{"compound": "amorphous gallium zinc oxide with an atomic Ga:Zn ratio of 1:2", "system": "O atom (bonded to 1 Ga and 3 Zn; 3.16 Å from the defect) at an O vacancy with one H 2.6 Å away (charge -1; as H on metal; the missing O was bonded to 4 Zn; the metals nearest to the vacant site are Zn at 1.5 Å, Zn at 1.6 Å, Zn at 1.8 Å, Zn at 2.1 Å and Zn at 3.5 Å)", "method": "HSE06 on r²SCAN geometries", "remark": "such values missed their lab check; a learned potential made the glass; metals trap two of the electrons, and in HSE06 such forms are almost never as stable as charge +1", "nuclear quadrupole coupling constant C_Q of ¹⁷O [MHz]": -2.25}
{"compound": "amorphous In-Ga-Zn-O (In:Ga:Zn = 5:1:3)", "system": "O atom (bonded to 2 In and 2 Zn; 3.98 Å from the defect) at interstitial H (charge -1; as a hydroxyl; nearest metals In at 2.5 Å, In at 2.5 Å, Zn at 2.5 Å, In at 2.6 Å and In at 2.7 Å)", "method": "r2SCAN meta-GGA", "remark": "not checked against measurements; a learned potential made the glass; it may ionize in a larger cell; metals trap two of the electrons, and in HSE06 such forms are almost never as stable as charge +1; includes a lasting rearrangement of the glass; without the cell's charged background, about 0.2 eV higher per unit of positive charge; with the core hole its sign may differ", "initial-state O 1s core-level binding energy shift relative to the O average in the defect-free film [eV]": -0.07, "initial-state O 1s core-level shift (CLS) from the same atom's binding energy in the pristine structure [eV]": 0.02}
{"compound": "low-cristobalite SiO2(101) (single-silanol coverage: 4.9 nm⁻²)", "system": "band of the antisymmetric C-H stretch of CH2 bonded to C and Mo (one mode per cell) at the reacting site after the step O-MoCl4* + BEt3 → O-MoEtCl3* + BEt2Cl (earlier: MoCl5 binds at O-H and loses Cl as HCl), slab model with a cell area of 1.6 nm²", "method": "DFT (PBEsol)", "remark": "such values missed their lab check in r2SCAN+rVV10; the product may have lower forms", "vibrational frequency in the harmonic approximation [cm⁻¹]": 3085}
{"compound": "bare rutile-phase SnO2(110) slab", "system": "ligand transfer O* + NbF5 → O-NbF4* + F*, which hands F to a top Sn atom (originally bonded to 5 O), in-plane supercell area: 1.29 nm2", "method": "r²SCAN+rVV10", "remark": "sensitive to the slab's thickness", "zero-point correction to the adsorption energy before reaction [eV]": 0.05}
{"compound": "H-covered Ge(001)-2×1", "system": "reaction SiH3CH3(g) + H* → SiH2CH3* + H2(g) (exchange with a surface group; the two bonds swap partners) at a surface Ge atom, 2.56 nm² simulation cell", "method": "rev-vdW-DF2//r²SCAN+rVV10", "remark": "not checked against measurements", "activation barrier relative to the adsorbed state [eV]": 2.14, "ΔETS with reactants at infinite separation as reference [eV]": 1.90, "ΔE‡_rev (adsorbed products) [eV]": 2.31, "Ea,overall incl. desorption (largest energy increase from any state to a later one) [eV]": 2.14}
{"compound": "hydroxylated alpha-phase Al2O3 (0001) with 15.3 × 10¹⁴ bridging OH groups per cm²", "system": "surface O atom (bonded to H and Al, and to Al of the adsorbate; donating an H bond to O; 0.2 Å above the adsorbate-free surface's top heavy atom) beside the adsorbed product of the step O-AlMe2* + H2O2 → O-AlMe(OMe)* + H2O (earlier: AlMe3 monomer binds at O-H and loses Me as CH4), coverage = 0.73/nm2", "method": "r²SCAN+rVV10", "remark": "the product may have lower forms", "bond distance R(O–H) [Å]": 0.99, "bond distance R(O–Al) [Å]": 1.89, "O–Al bond length to the adsorbate [Å]": 1.85, "hydrogen-bond distance from the donated H to the O acceptor [Å]": 1.78}
{"compound": "β-Ga2O3 (C2/m) containing As_Ga defects at 6.3×10²⁰ cm⁻³ (1.67% of all Ga sites)", "system": "neutral dopant in a periodic supercell, site coordinated by 6 O, undoped r2SCAN lattice parameters, Cs site symmetry, without SOC", "method": "TASK on r²SCAN geometries", "remark": "not checked against measurements; another form is close in energy, and other methods may prefer it", "shift of the lowest split CBM level upon doping [eV]": -2.305, "unfolded spectral weight of the lowest component of the split conduction band minimum [%]": 8, "doping-induced shift of the second-lowest level of the split conduction band edge [eV]": 0.133, "spectral weight of the second-lowest level of the split conduction band edge [%]": 91}
{"compound": "reaction of the HF2⁻ anion with Si(OSiH3)F2–OSiH3 (model compound for SiO2) that cleaves the Si–O linkage in water", "system": "no added explicit waters, c(etchant) = 1 mol dm⁻³, via an associative pathway", "method": "B3LYP-D4/C-PCM", "remark": "this method missed its lab check; with so few waters the barrier may be far off", "free energy difference at 25 °C between the two points that fix the ωB97M-V barrier (upper minus lower) [kJ/mol]": 73.7}
{"compound": "gas-phase dissociative ionization e⁻ + P(iPr)3 → P(iPr)2 + iPr⁺ + 2 e⁻", "method": "r²SCAN-D4//ωB97X-D3(BJ)", "remark": "not checked against measurements", "thermodynamic energy threshold E_thr at 0 K [eV]": 9.83}
{"compound": "GaN(0001) with its top Ga layer fully capped by OH and H2O in a 3:1 ratio", "system": "surface Ga atom (bonded to 3 N, and to Cl of the adsorbate; 1.9 Å below the adsorbate-free surface's top heavy atom) beside reacted SiMe3Cl (split into C3H10OSi (with OH from the slab, with no bond to the surface) and Cl (on Ga)), coverage = 0.95/nm2", "method": "PBEsol ΔSCF on r²SCAN+rVV10 geometries", "remark": "its lab check passed, but had no case like this; the slab has an unscreened polarization field; the surface is metastable, as it has a lower form; the slab's own field lowers the top's lines by roughly 0.2 eV against the substrate's; other products may be lower", "XPS chemical shift of Ga 2p3/2 from the substrate component [eV]": 0.10}
{"compound": "amorphous phase of LaAlO3", "system": "reaction La-O + CH3OH → La-OCH3 + H-O of one molecule with one La-O bond, transition state, typical 2.68 Å bond, attacked La [6 O], leaving O [1 Al, 3 La, 92°, 100° and 141° to the bond]", "method": "r²SCAN+rVV10", "remark": "a learned potential made the glass; other bonds change too; the attacked bond doesn't fully break", "partial-Hessian imaginary frequency (remaining host atoms fixed) [cm⁻¹]": 784, "La–O distance for the scissile bond (attacked to departing atom) [Å]": 2.63, "La–O distance (attacked atom to the molecule's O) [Å]": 2.44, "internuclear distance r from the transferred H to the O of the attacking molecule [Å]": 1.13, "leaving O–transferred H separation [Å]": 1.40}
{"compound": "adatom on Ni(111)", "system": "reaction Ni* + 2 HCl(g) + pyridine(g) → NiCl2(py)(g) + H2(g) (py = pyridine) at the added Ni atom (originally bonded to 3 Ni), in-plane supercell area: 1.30 nm2", "method": "RPBE//r²SCAN+rVV10", "remark": "not checked against measurements", "energy of the overall reaction per atom removed [eV]": -0.95}
{"compound": "InGaZnO4 (amorphous)", "system": "In atom (bonded to 5 O; 3.72 Å from the defect) at an O vacancy with one H 2.3 Å away (charge -1; as H on metal; the missing O was bonded to 1 In and 2 Ga; the metals nearest to the vacant site are Ga at 1.5 Å, Zn at 1.6 Å, Zn at 2.3 Å, Ga at 2.5 Å and Ga at 3.0 Å)", "method": "LAK on r²SCAN geometries", "remark": "such values missed their lab check, which had only other elements; a learned potential made the glass; metals trap two of the electrons, and in HSE06 such forms are almost never as stable as charge +1", "¹¹⁵In quadrupolar coupling constant C_Q [MHz]": 275}
{"compound": "Be-doped InAlP2 (P-4m2, 3.12% of Al sites substituted, 3.4×10²⁰ cm⁻³)", "system": "periodically doped ordered alloy, neutral impurities, r2SCAN cell parameters from before doping, excluding SOC", "method": "TASK on r²SCAN geometries", "remark": "the same calculation in HSE06 missed its lab check", "m_opt (pristine host, rigid-band model, equal hole density) [m_0]": 0.580, "ħω_p (unscreened, undoped host in the RBA, equal hole density) [eV]": 0.899}
{"compound": "exchange reaction RuH2(O)F2(g) + SiH4(g) → RuH3(O)F(g) + SiH3F(g)", "method": "ωB97X-D3(BJ)", "remark": "a species has a lower, rearranged form", "new Ru–H bond length in the first product [Å]": 1.57, "Mayer bond order of the new Ru-H bond in the first product": 0.89, "q_Hirshfeld(Ru) in product 1 [e]": 0.62}
{"compound": "amorphous In-Ga-Zn-O (In:Ga:Zn = 3:2:1)", "system": "O atom (neighbours Ga at 1.81 Å (which has 4 O), Zn at 1.94 Å (3 O), In at 2.09 Å (5 O); 2.86 Å from the defect) at an O vacancy (charge 0; the missing O was bonded to 1 Ga and 3 Zn; nearest metals Zn at 1.6 Å, Ga at 1.7 Å, Zn at 2.3 Å, Zn at 2.5 Å and In at 3.2 Å), broadened by 1 eV, energy scale aligned to the experimental peak of ZnO", "method": "r²SCAN with half a core hole", "remark": "not checked against measurements; a learned potential made the glass", "peak absorption cross section at the oxygen K edge (1st peak out of 3) [Mb]": 0.98, "O K-edge absorption cross section at the 2nd of 3 peaks [Mb]": 1.11, "absolute height of the 3rd of 3 oxygen K-edge absorption peaks [Mb]": 0.51}
{"compound": "h-boron nitride", "system": "pair made of B on the N site and an Al substitutional on B (B(N)–Al(B)), at the measured lattice, charge +1, spin 1/2, about Cs symmetry, nucleus: N with 3 B at 1.51 Å and 1 Al at 1.99 Å, 3.87 Å from the atom with the most spin", "method": "DD-PBE0 on HSE06 geometries", "a_iso(¹⁴N) [MHz]": 2.99, "dipolar hyperfine coupling T of ¹⁴N (A∥ = A_iso + 2T) [MHz]": 0.69, "CQ(¹⁴N) [MHz]": 0.34, "spin-up minus spin-down electron count in the atom's Voronoi cell [electrons]": 0.011}
{"compound": "a shorted capacitor of wurtzite Ga0.67Sc0.33N (0001) between V-ended VN(111) electrodes", "system": "8 cation planes thick, ordered alloy with zigzag chains of the rarer cation, rock-salt VN strained to fit the film, single domain", "method": "RPBE on r²SCAN+rVV10 geometries", "remark": "not checked against measurements; an interface reacted; rough, as the potential in the film isn't linear", "out-of-plane electric field Ez inside the film (negative if antiparallel to P) [MV/cm]": 0.1}
{"compound": "formation of N(CH3)2* and NH2* from (CH3)2NNH2* on rhodium (111) precovered with CO at an areal density of 9.9 × 10¹⁴ cm⁻²", "system": "periodic surface cell of 1.01 square nanometres", "method": "optB88-vdW//rev-vdW-DF2", "remark": "the same calculation in rev-vdW-DF2 missed its lab check on clean surfaces' barriers; the surface itself rearranges; the layer rearranges into a higher form than its reference, and a lower one may exist; the saddle is mainly another motion than the bond's breaking", "activation energy from the adsorbed reactant [eV]": 1.58, "change in transition-state energy from the clean surface, with both energies relative to the gas [eV]": 1.31}
{"compound": "BMe3 adsorbed on Si(111), with one H on each top Si atom", "system": "intact molecule, surface coverage 0.87 nm^-2", "method": "r²SCAN+rVV10", "shortest non-bonded adsorbate B to surface H distance [Å]": 2.28}
{"compound": "reaction Ti(N(CH3)2)3Cp(g) + Si2H6(g) → TiSi2(s) + CpH(g) + 3 CH3NCH2(g) + 4 H2(g)", "method": "CCSD(T) with measured sublimation enthalpies and rev-vdW-DF2's formation energy of the solid", "ΔH(298 K) of reaction [eV]": 3.14}
{"compound": "polar orthorhombic HfO2 (No. 29) with 1.56% of the anions replaced by C and 1.56% of the O sites vacant to balance charge", "system": "homogeneous switching, Pca2_1 → Pbcm → Pca2_1 with O crossing the cation planes, stress-free Hf32CO62 cell", "method": "HSE06 on r²SCAN+rVV10 geometries", "remark": "not checked against measurements", "ferroelectric switching barrier [meV per formula unit]": 218.9}
{"compound": "the reaction ZrCp2* → Zr(cyclo[CCHCHCHCH])(Cp)* + H* on Al-terminated D023-ZrAl3(110)", "method": "r²SCAN+rVV10//rev-vdW-DF2", "remark": "the same calculation in rev-vdW-DF2 missed its lab check", "activation energy from the adsorbed reactant [eV]": 0.97}
{"compound": "amorphous gallium zinc oxide with an atomic Ga:Zn ratio of 1:1", "system": "O atom (bonded to 1 Ga and 3 Zn; to 1 Ga and 2 Zn without the defect; 3.02 Å from the defect) at an O vacancy holding two H (charge 0; as two H on metals; the missing O was bonded to 2 Ga and 1 Zn; nearest metals Ga at 1.7 Å, Ga at 2.9 Å, Ga at 3.1 Å, Zn at 3.6 Å and Ga at 3.7 Å)", "method": "HSE06 on r²SCAN geometries", "remark": "such values missed their lab check; a learned potential made the glass; includes a lasting rearrangement of the glass", "nuclear quadrupole coupling constant C_Q of ¹⁷O [MHz]": 3.22}